DFT results

r2SCAN+rVV10 run on SiH3(NiPr2) adsorbed on Si(111), with one H on each top Si atom, coverage 0.87 per nm², intact finished: smallest interatomic distance between non-bonded adsorbate Si and surface H atoms = 2.87 angstrom, largest Si-H bond length change, adsorbed minus free molecule = -0.012 angstrom